Crystal, Symmetry, System, Method, Ionization potential [eV]
(11-20) In3As2Sb surface, P3m1, film thickness 8.8 Å, DFT-PBE, 4.76
(11-20) Ge6SiC surface, P3m1, film thickness 3.8 Å, DFT-PBEsol, 4.69